DFT results

According to r²SCAN, BeRh₂SrSi [I4mm, tetragonal] has a total magnetic moment per atom of 0.0 μB per atom.